First-principles data

K2RuClBr5 [I4mm]
functional: HSE06
ΔEf: -1.19 eV/atom

ordered GaP0.25As0.5Sb0.25 [I-4]
functional: LC-ωPBE
remark: without LO-TO splitting
highest optical phonon frequency at Γ: 379 cm^-1

delafossite ScCuO2 [R-3m], -3.6% uniaxial strain along [0001], other dimensions held
functional: rigid-ion Morse (force field)
elastic strain energy: 29.71 meV atom⁻¹
applied uniaxial stress (σ > 0 for tension): -21.85 GPa

Al1 Mo1 W4 [P4/mmm]
functional: HSE06
volume: 15.5 Å³/atom

Co2 La1 Sb2 [Fmmm]
functional: PBEsol
density of states within about 0.4 eV of the Fermi energy: 0.694 states/eV per atom
DOS spin polarization near EF: -26.00 %
max. Γ phonon freq. (computed cell): 254.9 cm^-1
highest spin moment of any atom: 0.832 μB

Ga2 In1 N1 Sb2 [Cm]
functional: LDA
volume: 22.6 Å³/atom

Hf1 Mo1 S3 Te1 [P3m1], 2 GPa
functional: r²SCAN+D3(BJ)
volume: 20.4 Å³/atom

Sc2Si2S7 [C2/m]
functional: r²SCAN
calculated bandgap: 1.60 eV